compound	case	theory	remark	s contribution to the local spin moment in the PAW sphere [electrons]	np↑ − np↓ within the atomic PAW sphere [electrons]
low-density amorphous InGaZnO4 (5.53 g/cm³)	O atom (neighbours Ga at 1.81 Å (which has 4 O), Zn at 1.97 Å (4 O), In at 2.15 Å (5 O); 2.81 Å from the defect) at an O vacancy (charge +1; the missing O was bonded to 2 In and 1 Ga; nearest metals Ga at 1.3 Å, In at 1.9 Å, In at 2.7 Å, Ga at 3.3 Å and Zn at 3.6 Å)	LAK on r²SCAN geometries	a learned potential made the glass; this form is never the stable one in HSE06	0.003	0.052